perovskite SrZrO3 with 2 La substituting for Sr and 1 Sr vacancy per 8 formula units (configuration: lowest-energy found, stress: none, space group: Pm, axes: pseudocubic (a ≤ b ≤ c)) was studied in PBEsol on r2SCAN+rVV10 geometries (remark: not checked against measurements), where its avg. La Born effective charge (BEC, aa component) equals 3.97 e, its average Z*bb(La) equals 4.21 e, its Born effective charge along c averaged over all La ions equals 3.79 e, its avg. Sr Born effective charge (BEC, aa component) equals 2.48 e, its average Z*bb(Sr) equals 2.43 e and its Born effective charge along c averaged over all Sr ions equals 2.63 e.